DFT-PBEsol gives Mg₄ZnO₅ (No. 139) (at 3 GPa) (remark: without LO-TO splitting) a top zone-centre optical mode of 641 cm-1.
DFT-r2SCAN gives Rb2Ca2SbBi (P4mm) a volume per atom of 42 Å3/atom.